CaSc2SiO6 [Cc] / HSE06 / avg. 1NN shell distance (Sc site): 2.066 Å